First-principles data

Task: estimate the HSE result for Te incorporated on the O sublattice in monoclinic HfO2 (space group P21/c, No. 14) (charge +1, spin 1/2, on the O site with 3 Hf at a mean 2.08 Å, about C1 symmetry, nucleus: Hf with 6 O at 2.02 to 2.26 Å and 1 Te at 2.93 Å, 2.93 Å from the atom with the most spin) (remark: this charge is never the stable one; the isotropic part lacks core polarization).
Answer: Hf-177 isotropic HFCC 12.7 MHz and ¹⁷⁷Hf anisotropic hyperfine parameter b (A∥ = a + 2b) 1.77 MHz